First-principles data

Compound; Symmetry; System; Theory; Remark; Ionization potential (IP) [eV]; observed
BiSbSeTe2; -; tin dopant on an antimony site in a sheet, 1 out of 4; LAK; doubtful; 4.76; -
MnBi2Te4; R-3m; 2D form, layer count 2; revTPSS; -; 4.65; -
BAs; P-6m2; 2D form, layer count 4; DFT (PBE); doubtful; 4.99; -
wurtzite ZnTe; P63mc; (10-10)-oriented surface, 3.7 Å thick layer; PBE+D3(BJ); -; 5.23; ZnTe (F-43m): ionisation energy 5.79 eV
pyrite-type ZnSe2; -; (110)-oriented surface, 6.6 Å thick layer; DFT (PBEsol); -; 5.05; -
gamma-GaSe; R3m; 2D form, 1-layer; r2SCAN+D3(BJ); -; 6.06; GaSe (phase not stated): ionisation energy 5.4 eV
ScAlN2; -; (11-20) film, about 8 Å thick ({110} on the underlying cubic axes); LAK; -; 3.83; -
In2GaSe2S; Cm; 2D form, 1-layer; PBE+D3(BJ); doubtful; 5.91; -
Cd2ZnTe3; P3m1; (11-20)-oriented surface, 4.6 Å thick layer; DFT (LDA); -; 5.61; -
NaInTe2; I4/mcm; (101) surface, 5.4 Å film; PBEsol+D3(BJ); -; 4.12; -
In2SbBi; R3m; (11-20)-oriented surface, 9.5 Å thick layer; PW91; -; 4.23; -
Mg5CdO6; C2/m; (100)-oriented surface, 9.2 Å thick layer; DFT (r2SCAN); -; 4.59; -